Computed values

Formula & Symmetry & Case & Theory & Remark & E_f [eV/atom] & measured \\
\hline
Sn3Ge3P7N & #174 & - & DFT (PBEsol) & doubtful & 0.11 & - \\
CdBiS2Cl & Pnma & - & SevenNet-0 (machine-learned potential) & - & -0.66 & - \\
Al5In3Ga2As10 & Pm & - & DFT-LDA & - & -0.35 & - \\
TaNbV4N6 & Amm2 & - & PET-OMAD-S (machine-learned potential) & - & -1.28 & - \\
ordered Sn0.5Ge0.5Te & #123 & - & DFT-LDA & doubtful: it includes the strain energy of another functional's geometry & -0.17 & - \\
ordered In0.8Al0.1Ga0.1P0.6As0.4 & #1 & - & PET-OMAD-S (machine-learned potential) & - & -0.23 & - \\
HfSeTe & #10 & - & DFT-LDA & doubtful: it includes the strain energy of another functional's geometry & -1.05 & - \\
La2Pt3AuSnSi3 & P1 & - & PET-OMat-S (machine-learned potential) & - & -0.88 & - \\
ferrous chloride & #166 & - & rev-vdW-DF2 & - & -0.84 & formation enthalpy -342 kJ/mol, or -1.18 eV/atom (298 K) \\
2H-indium arsenide & - & - & r2SCAN meta-GGA & - & -0.39 & InAs (F-43m): formation enthalpy -58.6 kJ/mol, or -0.304 eV/atom (298 K) \\
ordered YSc2Al0.5In0.5N4 & #2 & - & LAK & doubtful: it includes the strain energy of another functional's geometry & -1.56 & - \\
IrBr3 & C2/m & sheet, 1 layer & DFT-LDA & doubtful: it includes the strain energy of another functional's geometry & -0.57 & - \\
ScAlN2 & C2/m & - & BLYP & doubtful: it includes the strain energy of another functional's geometry & -1.71 & - \\
MgBi2TiO6 & #148 & - & SevenNet-0 (machine-learned potential) & - & -2.09 & - \\
GaAlGeO5 & #7 & - & PBE+D3(BJ) & doubtful: it includes the strain energy of another functional's geometry & -2.16 & - \\
NaTh3 & #221 & - & r2SCAN meta-GGA & - & 0.39 & - \\
MoSeTe & #164 & - & PET-OMAD-S (machine-learned potential) & doubtful: it includes the strain energy of another functional's geometry & -0.45 & - \\
Hf2Zr2TiWN6 & #5 & - & SevenNet-0 (machine-learned potential) & - & -1.43 & - \\
ZnNi3O4 & Pm-3m & - & r2SCAN meta-GGA & not the ground state; doubtful & -1.22 & - \\
MoW2S3Se3 & - & isolated sheet & PET-OMat-S+D3(BJ) (machine-learned potential) & - & -0.68 & - \\
PtSeTe & P3m1 & - & PET-OMat-S (machine-learned potential) & - & -0.40 & - \\
HfSi2N4 & I-42d & - & DFT (PBE) & - & -1.20 & - \\
PbAs2O6 & #162 & - & DFT (PBEsol) & - & -1.32 & - \\
ordered Ca2Si0.5Ge0.5 & #123 & - & RPBE & doubtful: it includes the strain energy of another functional's geometry & -0.49 & - \\